Calculated properties

Compound & Space group & Functional & Result \\
\hline
La$_6$Sb$_2$AsTe$_3$ & #12 & r2SCAN+rVV10 & antimony 5p band centre (filled states only, Fermi level at zero) -2.41 eV; occupation n_4s per As atom 1.5; arsenic 4s band centre (filled states only, Fermi level at zero) -10.62 eV; occupation n_4p per As atom 3.8; arsenic 4p band centre (filled states only, Fermi level at zero) -2.65 eV; occupation n_5s per Te atom 1.6 \\
BaNiNpSe3 & Cmcm & r2SCAN+rVV10 & neptunium 5f band centre (filled states only, Fermi level at zero) -0.95 eV; occupation n_4p per Se atom 4.8; selenium 4p band centre (filled states only, Fermi level at zero) -3.62 eV \\
La$_6$Sb$_3$As$_2$Te & #12 & r2SCAN+rVV10 & tellurium 5s band centre (filled states only, Fermi level at zero) -11.90 eV; occupation n_5p per Te atom 4.4; tellurium 5p band centre (filled states only, Fermi level at zero) -3.68 eV \\
MnGaSe$_3$ & #36 & r2SCAN+rVV10 & selenium 4p band centre (filled states only, Fermi level at zero) -3.12 eV \\
Cs$_2$U$_2$TiS$_6$ & #12 & r2SCAN+rVV10 & titanium 3d band centre (filled states only, Fermi level at zero) -2.48 eV; occupation n_3p per S atom 4.7; sulfur 3p band centre (filled states only, Fermi level at zero) -3.56 eV \\
U$_3$CrSb$_5$ & #193 & DFT (r2SCAN) & antimony 5s band centre (filled states only, Fermi level at zero) -9.48 eV; occupation n_5p per Sb atom 3.4; antimony 5p band centre (filled states only, Fermi level at zero) -2.81 eV \\
La5AsTe4 & I4/mmm & r2SCAN+rVV10 & arsenic 4p band centre (filled states only, Fermi level at zero) -2.58 eV; occupation n_5s per Te atom 1.6; tellurium 5s band centre (filled states only, Fermi level at zero) -12.20 eV; occupation n_5p per Te atom 4.4; tellurium 5p band centre (filled states only, Fermi level at zero) -3.95 eV \\
Y2Cr4Zn3C3 & C2/c & DFT (r2SCAN) & carbon 2p band centre (filled states only, Fermi level at zero) -3.74 eV \\
Rb$_5$Pb$_3$Br$_{12}$ & #189 & r2SCAN+rVV10 & bromine 4p band centre (filled states only, Fermi level at zero) -1.45 eV \\
PrSbTe & #129 & r2SCAN+rVV10 & tellurium 5s band centre (filled states only, Fermi level at zero) -10.56 eV; occupation n_5p per Te atom 4.5; tellurium 5p band centre (filled states only, Fermi level at zero) -2.16 eV \\
YSc$_2$GeC & #123 & DFT (r2SCAN) & germanium 4p band centre (filled states only, Fermi level at zero) -2.62 eV; occupation n_2p per C atom 3.5; carbon 2p band centre (filled states only, Fermi level at zero) -2.93 eV \\
La$_4$Sn$_2$C & #139 & DFT (r2SCAN) & tin 5p band centre (filled states only, Fermi level at zero) -1.34 eV; occupation n_2p per C atom 3.1; carbon 2p band centre (filled states only, Fermi level at zero) -1.80 eV \\
AlZnCu2S4 & I-42m & DFT (r2SCAN) & sulfur 3p band centre (filled states only, Fermi level at zero) -3.55 eV \\
Li4Eu3Bi4 & Immm & r2SCAN+rVV10 & bismuth 6p band centre (filled states only, Fermi level at zero) -2.13 eV \\
Sc4InC2As & P-6m2 & DFT (r2SCAN) & carbon 2p band centre (filled states only, Fermi level at zero) -1.90 eV; occupation n_4s per As atom 1.7; arsenic 4s band centre (filled states only, Fermi level at zero) -10.73 eV; occupation n_4p per As atom 3.8; arsenic 4p band centre (filled states only, Fermi level at zero) -2.73 eV \\
Ba4GaSb4 & P42/nmc & r2SCAN+rVV10 & antimony 5s band centre (filled states only, Fermi level at zero) -8.16 eV; occupation n_5p per Sb atom 4.4; antimony 5p band centre (filled states only, Fermi level at zero) -1.09 eV \\